Calculated properties

Task: estimate the a learned potential, quasi-harmonic to first order, on a structure that the potential relaxed and DFT didn't result for Hf2 Si1 (I4/mcm, No. 140).
Answer: thermal expansion coefficient along the c axis at 300 K from a machine-learned potential 10.1 10⁻⁶/K

Task: estimate the a learned potential, quasi-harmonic to first order, on a structure that the potential relaxed and DFT didn't result for phenacite-type Ge3N4.
Answer: thermal expansion coefficient along the c axis at 300 K from a machine-learned potential 1.9 10⁻⁶/K

Q: What does a learned potential, quasi-harmonic to first order, on a structure that the potential relaxed and DFT didn't give for Al1 Mn3 Na1 O8 (R-3m, No. 166)?
A: The thermal expansion coefficient along the c axis at 300 K from a machine-learned potential is 4.3 10⁻⁶/K.

Q: What does a learned potential, quasi-harmonic to first order, on a structure that the potential relaxed and DFT didn't give for Mg1 O2 Ti1 (P63/mmc, No. 194)?
A: The thermal expansion coefficient along the c axis at 300 K from a machine-learned potential is 7.9 10⁻⁶/K.

Q: What does a learned potential, quasi-harmonic to first order, on a structure that the potential relaxed and DFT didn't give for rock-salt ScAs (Fm-3m)?
A: The thermal expansion coefficient along the c axis at 300 K from a machine-learned potential is 9.1 10⁻⁶/K.